Computed values

Crystal; Space group; System; Functional; Remark; Result
cesium strontium fluoride; R3̄c; V(F)⁰, calculated in a cell of 30 atoms; r2SCAN+D3(BJ); -; "total magnetization of the cell 1 μB; maximum atom-resolved spin moment 0.039 μB"
C6 Hf4 Nb1 Ti1; P3m1; Cᵢ⁰, supercell size: 48 atoms, reference: pure elements; WC; doubtful: it includes the strain energy of another functional's geometry; defect formation energy 2.7 eV
Al1 Fe3 V2; P4/mmm; (110) slab, slab thickness = 8.0 Å; PBEsol+DMFT; -; theoretical electronic band gap 0.0 eV
Al2 In1 N3; Cc; -; r²SCAN; -; "unit cell dimension a 5.590 Å; b 9.730 Å; unit-cell edge length c 5.554 Å"
Al2 Fe1 La3 O9; P3̄m1; -; PBEsol+DMFT; -; "highest long-lived on-site d-electron moment in the paramagnetic (PM) phase 4.645 μB; maximum short-time (τ = 0) d-shell moment 4.677 μB"
K1 Na2 O3 P1 S1; Cm; V(O)⁰ (site 2 of 2), calculated in a cell of 32 atoms; HSE06; -; "mean radial shift ⟨Δr⟩ of the defect's first neighbours (negative if inward) -0.161 Å; greatest distance moved by any host atom 0.282 Å"
NiSn2; Pnma; -; r2SCAN+rVV10; -; N(E) within ~0.4 eV of E_F 0.461 states/eV per atom
Pt1 Ru4; P6₃/mmc; Au(Pt), doped with 16.7% gold; PBEsol; -; N(E) within ~0.4 eV of E_F 0.925 states/eV per atom